- CuAgV2O6 [Immm]: mBEEF D(E) averaged from about 0.4 eV below to about 0.4 eV above EF 0.356 states/eV per atom